Calculations on an ordered monolayer of the amine C12H27N (R-NH2 → RNH2*, R = dodecyl) on uncovered β-Ga2O3 (010) surface with BEEF-vdW on rev-vdW-DF2 geometries (remark: not checked against measurements; the uncoated surface has a lower, rebuilt form; a small difference, which magnifies errors; at one density or more, includes a rearrangement of the surface) yield a ΔE per added molecule (1.46 → 2.91 molecules/nm², ΔE < 0 favorable) of -2.0 eV and a ΔE per added molecule (2.91 → 4.37 molecules/nm², ΔE < 0 favorable) of -1.7 eV. With rev-vdW-DF2, we obtain for an ordered monolayer of the alkyne C20H38 (R-C≡CH → RCC* + ½ H2, R = octadecyl) on bare Pt(111) (remark: not checked against measurements; a small difference, which magnifies errors; at one density or more, includes a rearrangement of the surface) a ΔE per added molecule (3.75 → 4.28 molecules/nm², ΔE < 0 favorable) of -2.4 eV and a ΔE per added molecule (4.28 → 5.00 molecules/nm², ΔE < 0 favorable) of -2.4 eV. Calculations on an ordered monolayer of the carboxylic acid C12H25NO2 (R-COOH → RCOO* + ½ H2, R = 11-aminoundecyl) on bare Rh(111) with optB88-vdW on rev-vdW-DF2 geometries (remark: not checked against measurements; a small difference, which magnifies errors) yield a ΔE per added molecule (4.02 → 4.60 molecules/nm², ΔE < 0 favorable) of -2.1 eV and a ΔE per added molecule (4.60 → 5.36 molecules/nm², ΔE < 0 favorable) of -2.1 eV. With rev-vdW-DF2, we obtain for an ordered monolayer of the sulfonic acid C4H10O3S (R-SO3H → RSO3* + ½ H2, R = butyl) on clean Ni(111) (remark: not checked against measurements; a small difference, which magnifies errors) a ΔE per added molecule (3.21 → 3.85 molecules/nm², ΔE < 0 favorable) of -0.7 eV and a ΔE per added molecule (3.85 → 4.81 molecules/nm², ΔE < 0 favorable) of -1.6 eV. With BEEF-vdW on rev-vdW-DF2 geometries, we obtain for an ordered monolayer of the amine C18H39N (R-NH2 → RNH2*, R = octadecyl) on clean rutile TiO2 (110) surface (remark: not checked against measurements; sensitive to the slab's thickness; a small difference, which magnifies errors) a ΔE per added molecule (2.61 → 3.49 molecules/nm², ΔE < 0 favorable) of -0.8 eV. With BEEF-vdW on rev-vdW-DF2 geometries, we obtain for an ordered monolayer of the amine C6H7N (R-NH2 → RNH2*, R = phenyl) on clean rutile GeO2 (110) surface (remark: not checked against measurements; sensitive to the slab's thickness; a small difference, which magnifies errors; at one density or more, not every molecule is bonded to the surface) a ΔE per added molecule (2.80 → 3.74 molecules/nm², ΔE < 0 favorable) of -0.2 eV and a ΔE per added molecule (3.74 → 4.20 molecules/nm², ΔE < 0 favorable) of -0.4 eV. With optB88-vdW on rev-vdW-DF2 geometries, we obtain for an ordered monolayer of the silanetriol C7H10O3Si (O-H* + R-Si(OH)3 → O-Si(OH)2R* + H2O, R = benzyl) on silanol-terminated alpha-quartz SiO2(0001) (9.7 OH nm⁻², all geminal) (remark: not checked against measurements; the silanes aren't cross-linked; a small difference, which magnifies errors; at one density or more, includes a rearrangement of the surface) a ΔE per added molecule (3.25 → 4.87 molecules/nm², ΔE < 0 favorable) of -1.0 eV. Calculations on an ordered monolayer of the carboxylic acid C11H5F17O2 (R-COOH → RCOO* + ½ H2, R = 1H,1H,2H,2H-perfluorodecyl) on clean Ag(111) with rev-vdW-DF2 (remark: not checked against measurements; a small difference, which magnifies errors) yield a ΔE per added molecule (2.32 → 2.78 molecules/nm², ΔE < 0 favorable) of -1.2 eV and a ΔE per added molecule (2.78 → 3.47 molecules/nm², ΔE < 0 favorable) of -1.1 eV. Calculations on an ordered monolayer of the carboxylic acid C7H6O2 (R-COOH → RCOO* + H*, R = phenyl, H* on a surface anion) on pristine (10-10) face of AlN with optB88-vdW on rev-vdW-DF2 geometries (remark: not checked against measurements; a small difference, which magnifies errors) yield a ΔE per added molecule (2.59 → 3.24 molecules/nm², ΔE < 0 favorable) of -5.3 eV and a ΔE per added molecule (3.24 → 4.32 molecules/nm², ΔE < 0 favorable) of -3.1 eV. With r2SCAN+rVV10 on rev-vdW-DF2 geometries, we obtain for an ordered monolayer of the phosphonic acid C6H6F9O3P (R-PO(OH)2 → RPO3H* + H*, R = 1H,1H,2H,2H-perfluorohexyl, H* on a surface anion) on bare rutile SnO2(110) (remark: not checked against measurements; sensitive to the slab's thickness; a small difference, which magnifies errors; at one density or more, a proton has passed between the heads, so the equation gives their average form; at one density or more, protons moved, so the layer isn't quite the equation's product) a ΔE per added molecule (2.33 → 3.11 molecules/nm², ΔE < 0 favorable) of -2.2 eV. Calculations on an ordered monolayer of the amine C18H39N (R-NH2 → RNH2*, R = octadecyl) on clean Ir(111) with rev-vdW-DF2 (remark: not checked against measurements; a thicker slab probably binds a little more strongly; a small difference, which magnifies errors) yield a ΔE per added molecule (3.93 → 4.49 molecules/nm², ΔE < 0 favorable) of -1.5 eV and a ΔE per added molecule (4.49 → 5.24 molecules/nm², ΔE < 0 favorable) of -1.3 eV. Calculations on an ordered monolayer of the phosphonic acid C18H39O3P (R-PO(OH)2 → RPO3H* + H*, R = octadecyl, H* on a surface anion) on bare tetragonal SrTiO3(001), SrO-ended with rev-vdW-DF2 (remark: not checked against measurements; a small difference, which magnifies errors; at one density or more, protons moved, so the layer isn't quite the equation's product; at one density or more, includes a rearrangement of the surface) yield a ΔE per added molecule (2.20 → 3.30 molecules/nm², ΔE < 0 favorable) of -4.4 eV and a ΔE per added molecule (3.30 → 4.95 molecules/nm², ΔE < 0 favorable) of -3.4 eV. Calculations on an ordered monolayer of the phosphonic acid C8H19O3P (R-PO(OH)2 → RPO3* + H2, R = octyl) on clean Al(111) with optB88-vdW on rev-vdW-DF2 geometries (remark: not checked against measurements; a thicker slab binds a little more weakly; a small difference, which magnifies errors) yield a ΔE per added molecule (3.63 → 4.15 molecules/nm², ΔE < 0 favorable) of -4.5 eV. With rev-vdW-DF2, we obtain for an ordered monolayer of the phosphonic acid C6H2F5O3P (R-PO(OH)2 → RPO3H* + ½ H2, R = pentafluorophenyl) on clean Cu(100) (remark: not checked against measurements; a small difference, which magnifies errors) a ΔE per added molecule (2.63 → 3.16 molecules/nm², ΔE < 0 favorable) of -2.6 eV and a ΔE per added molecule (3.16 → 3.94 molecules/nm², ΔE < 0 favorable) of -2.5 eV. With r2SCAN+rVV10 on rev-vdW-DF2 geometries, we obtain for an ordered monolayer of the phosphonic acid C10H6F17O3P (R-PO(OH)2 → RPO3H* + H*, R = 1H,1H,2H,2H-perfluorodecyl, H* on a surface anion) on pristine (100) face of MgO (remark: not checked against measurements; a small difference, which magnifies errors) a ΔE per added molecule (2.84 → 3.25 molecules/nm², ΔE < 0 favorable) of -5.2 eV. Calculations on an ordered monolayer of the phosphonic acid C2H7O3P (R-PO(OH)2 → RPO3H* + ½ H2, R = ethyl) on pristine (110) face of RuAl with rev-vdW-DF2 (remark: not checked against measurements; r2SCAN+rVV10's magnetism here may be an artefact; a small difference, which magnifies errors) yield a ΔE per added molecule (3.19 → 3.99 molecules/nm², ΔE < 0 favorable) of -2.1 eV.